## NdS(100) (Fm-3m)/Cu2CdSnS4(001) (I-42m)
r²SCAN+rVV10 results
remark: this method failed a lab check: work of separation
ideal work of separation (W_sep): 1.36 J m-2

## Cs2S3(010) (Cmc2_1)/ScTaO4(110) (P2/c)
r²SCAN+rVV10 results
ideal work of separation (W_sep): 0.517 J m-2
shortest distance across the interface: 2.66 Å
interfacial dipole shift: -2.06 eV

## Fm-3m Fe3Si(100) on R-3m NaYS2(10-14)
r²SCAN+rVV10 results
shortest distance across the interface: 2.45 Å
interfacial dipole shift: 0.647 eV

## SrS2(100) (I4/mcm) deposited on BiVO4(110) (C2/c)
r²SCAN+rVV10 with HSE06 band edges results
ΔEv (SrS2 relative to BiVO4): 2.33 eV
ΔEc (SrS2 relative to BiVO4): 1.57 eV

## AgCu2PS4(010) (Pmn2_1)/TiO2(100) (P4_2/mnm)
r²SCAN+rVV10 results
ideal work of separation (W_sep): 0.240 J m-2
shortest distance across the interface: 2.13 Å
interfacial dipole shift: -0.0837 eV

## HfSi(110) (Pnma)/PdS(101) (P4_2/m)
r²SCAN+rVV10 results
remark: this method failed a lab check: work of separation
ideal work of separation (W_sep): 2.40 J m-2

## Im-3m Ta(110) on Cmcm SnSe(010)
r²SCAN+rVV10 with HSE06 band edges results
remark: this method failed a lab check: a barrier's change between two metals on one substrate
Schottky barrier to the conduction band: 0.227 eV
Schottky barrier to the valence band: 0.262 eV

## ZnxCd1−xSe (x = 0.0625)/HgxMg1−xSe (x = 0.0625) heterojunction on Zn0.125Cd0.875Se(001)
HSE06 + spin-orbit coupling results
ΔEc (Hg0.0625Mg0.9375Se relative to Zn0.0625Cd0.9375Se): 0.878 eV
ΔEv (Zn0.0625Cd0.9375Se relative to Hg0.0625Mg0.9375Se): 0.588 eV
calculated band gap of Zn0.0625Cd0.9375Se: 1.41 eV
calculated band gap of Hg0.0625Mg0.9375Se: 2.87 eV

## Pt2Si(101) (I4/mmm)/SiO2(001) (P4_12_12), lattice match 3
r²SCAN+rVV10 results
shortest distance across the interface: 1.62 Å

## CuGaSe2(101) (I-42d) deposited on La2SiO5(100) (P2_1/c)
r²SCAN+rVV10 with HSE06 band edges results
ΔEv (CuGaSe2 relative to La2SiO5): 1.88 eV
ΔEc (CuGaSe2 relative to La2SiO5): -3.00 eV

## amorphous SiO2/HfO2 with an oxide layer of 75% Li and 25% Ti
DFT-r2SCAN results
remark: a learned potential made the glass
threshold voltage shift ΔVth: -0.715 V
change in thickness on adding the layer: 1.28 Å
energy per cation relative to the crystalline oxide: -0.527 eV

## Sr(0001) (P6_3/mmc) on SrAgP(0001) (P6_3/mmc)
r²SCAN+rVV10 with HSE06 band edges results
remark: this method failed a lab check: a barrier's change between two metals on one substrate
Schottky barrier to the conduction band: 0.568 eV
Schottky barrier to the valence band: 0.374 eV

## interface between Tb and ZnS(110)
DFT-r2SCAN results
interface energy: -5.02 J m-2

## PtTeSe/MoTeS van der Waals heterostructure
r²SCAN+rVV10 with HSE06 band edges results
ΔEc (PtTeSe relative to MoTeS): 0.177 eV

## CsCuO(100) (Cmcm) deposited on HfO2(001) (Pbca)
r²SCAN+rVV10 with HSE06 band edges results
ΔEv (CsCuO relative to HfO2): 2.84 eV
ΔEc (CsCuO relative to HfO2): -0.977 eV

## InAs/InxAl1−xAs (x = 0.5625) heterojunction on In0.8125Al0.1875As(001)
HSE06 + spin-orbit coupling results
ΔEc (In0.5625Al0.4375As relative to InAs): 0.573 eV
ΔEv (InAs relative to In0.5625Al0.4375As): 0.211 eV
calculated band gap of InAs: 0.313 eV
calculated band gap of In0.5625Al0.4375As: 1.10 eV